Simulation summary

Q: What does HSE06 ΔSCF on r²SCAN+rVV10 geometries give for a surface Hf atom (bonded to 6 O, and to C of the adsorbate; 3.3 Å below the adsorbate-free surface's top heavy atom) beside intact adsorbed CO on HfO2 (amorphous, 6.7 surface OH per nm²) (coverage 0.84 per nm²) (remark: its lab check passed, but had no case like this; one small patch, and a learned potential made the glass; its calibration, in a metal, may not carry over; less sure for a transition metal in a compound)?
A: The E_B(Hf 4f7/2) (adsorbate-free surface E_vac = 0, calibrated to one experimental line) is 20.80 eV.